Computed values

Compound; Space group; System; Theory; Result
Al2Cu2Te3S; C2, no. 5; neutral missing Cu atom (v(Cu)), Cu-rich; DFT-r2SCAN; formation energy 0.24 eV
ZnBaO2; P3121, no. 152; -; DFT-r2SCAN; "ε_STH − ε_VBM 0.81 eV; self-trapping energy EST of a hole 0.29 eV"
Sr3B2O6; R-3c, no. 167; -; DFT-r2SCAN; compression modulus 79 GPa
BaMg8Zn4; I4/mmm; -; DFT-r2SCAN; magnetization M 0.00 μ_B/atom